Simulation summary

ordered Li2Si0.5Ge0.5O3 (Cm), -2.4% [001] uniaxial strain by GGA-PBEsol => longest distance from Si to its first shell of neighbours 1.698 Å, mean transverse strain 0.697 %
KB2C6 (Amm2) by GGA-PBE => formation energy -0.08 eV per atom
W2MoO9 (P-3m1), +2.4% (0001) biaxial strain by MACE-MPA-0 (machine-learned potential) => energy relative to the unstrained cell 13.26 meV/atom, mean in-plane stress, positive in tension 6.081 GPa
ordered K0.5Cs0.5Cl0.5I0.5 (P4/mmm), at 2 GPa by GLLB-SC (remark: doubtful) => hole mass (harmonic mean over directions) 0.937 m_e
Ba3Ti2SnO9 (Cmmm), -1.2% [100] uniaxial strain by SevenNet-0 (machine-learned potential) => volume 13.6 Å³ per atom
ordered Zr0.5Ti0.5SnS4, 2D form, -1.5% in-plane biaxial strain by HSE06 hybrid DFT => electron affinity 6.06 eV
Ni2AuAlSb2 (R3m), -3.6% biaxial (0001) strain at constant perpendicular cell length by r2SCAN+rVV10 => density of states within about 0.2 eV of the Fermi level 0.333 states/eV per atom
Ag3Co3Sn2 (P4mm) by GGA-PBEsol => magnetic moment 0.46 μB per atom
HgSb3 (Pm-3m) by SCAN (remark: doubtful) => density of states within about 0.2 eV of the Fermi level 0.726 states/eV per atom, mean Fermi velocity 5.429 10⁵ m/s
SnSi2O6 (C222) by DFT-LDA => electron effective mass 1.75 electron masses
Ga4Cl7 (R-3m), at 2 GPa by rev-vdW-DF2 => computed band gap 2.85 eV
Ba2LaNbO6 (C2/m), -1.2% (001) biaxial strain by GGA-PBEsol => lowest optical phonon at the zone centre (negative if imaginary) 76.94 cm⁻¹
Na3In2Cl5 (C2/m), in the Na3Ag2Cl5 lattice by AM05 => computed smallest direct gap 2.581 eV
VWGe2Si2 (Amm2) by PET-OMat-S (machine-learned potential) => shear modulus (Hill average) 124.5 GPa, Young's modulus (Hill average) 298.7 GPa, Poisson's ratio (Hill average) 0.200, longitudinal speed of sound in a polycrystal 6.258 km/s, transverse speed of sound in a polycrystal 3.833 km/s, elastic Debye temperature 519.6 K
Si5C7 (Cm), -0.5% (010) biaxial strain by GFN1-xTB (tight binding) => density of states within about 0.4 eV of the Fermi level 0.117 states/eV per atom
Pb2MgS2Se (P3m1) by PBE+U => computed smallest direct gap 0.756 eV
rock-salt ScN (Fm-3m), -3% biaxial strain in the (001) plane, other dimensions held by PET-OMat-S (machine-learned potential) => energy relative to the unstrained cell 34.55 meV/atom, mean in-plane stress, positive in tension -17.40 GPa
ordered Si2.5Ge0.5C2 (Imm2), -0.75% (001) biaxial strain by PET-OMat-S (machine-learned potential) => volume 12.0 Å³ per atom
CoRu3Si4 (Pm) by CHGNet 0.3.0 (machine-learned potential) => volume 13.1 Å³ per atom
Sn2Pb3CGe4 (R3m) by r2SCAN meta-GGA => density of states within about 0.2 eV of the Fermi level 0.159 states/eV per atom
HfSeTe (P3m1), at 2 GPa by PBE+D3(BJ) => density of states at the Fermi level 0.268 states/eV per atom, mean Fermi velocity 4.394 10⁵ m/s
ordered Mg0.25Cd0.25Zn0.5O (P3m1), -0.75% (0001) biaxial strain by PBE+D3(BJ) => computed band gap 0.49 eV
Ba2CoS2Br2 (I4/mmm), in the ferromagnetic phase by r2SCAN meta-GGA => density of states within about 0.4 eV of the Fermi level 0.254 states/eV per atom, spin polarisation near the Fermi level -66.56 %, largest spin moment on one atom 2.044 μB
Bi2O2ClBr, sheet by HSE06 hybrid DFT => computed smallest direct gap 3.658 eV